Calculated properties

Task: estimate the B3LYP-D4/C-PCM with no outer waters result for aqueous-phase [RuO(NH3)(H2O)4]2+ (octahedral, triplet).
Answer: bond length from Ru to ammonia 2.075 Å, bond length from Ru to oxo 1.742 Å, shortest bond length from Ru to water 2.086 Å and longest bond length from Ru to water 2.202 Å